First-principles data

Formula & Space group & Theory & Computed band gap [eV] \\
\hline
Ba3Sc2MoO9 & P-3m1 & DFT-HSE06 & 3.2 \\
Pt$_3$Cu$_3$Ga$_2$ & Pmmm & DFT-r2SCAN & 0.0 \\
K2AgCuCl4 & Imma & DFT-HSE06 & 3.8 \\
CeSbTe & P4/nmm & DFT-HSE06 & 0.0 \\